B4P2AsSb [Pmm2], +2% strain along the [001] axis, no transverse cell relaxation
functional: r²SCAN
energy relative to the unstrained cell: 4.791 meV/atom
uniaxial stress, positive in tension: 5.738 GPa

MnFe2Pt4Co5 [Pmmm]
functional: SevenNet-l3i5 (machine-learned potential)
remark: without LO-TO splitting
highest zone-center phonon frequency: 240 cm-1

YNi2Al3 [P6/mmm]
functional: GGA-PBEsol
volume: 15.5 Å³/atom

Ga2NSb [R3m]
functional: GGA-PBE
volume: 19.9 Å³/atom

KCdI3 [Pm-3m], under an applied pressure of 4 GPa
functional: r²SCAN
lattice constant a: 5.687 Å
density: 4.806 g/cm³
mean distance to the nearest neighbour: 3.079 Å
shortest distance from Cd to its first shell of neighbours: 2.843 Å
longest distance from Cd to its first shell of neighbours: 2.843 Å
change in volume: -12.32 %

Zr3C [P6322]
functional: GGA-PBE
formation energy: -0.42 eV/atom

SnSiO4 [P21], same cell size and shape as GeSiO4
functional: GGA-PBE
remark: doubtful
hole mass (harmonic mean over directions): 2.889 m_e

NiCu7 [C2/m], biaxially strained by -1.2% in the (001) plane
functional: LDA
density of states within about 0.2 eV of the Fermi level: 0.362 states/eV per atom
energy relative to the unstrained cell: 3.876 meV/atom
mean in-plane stress, positive in tension: -5.176 GPa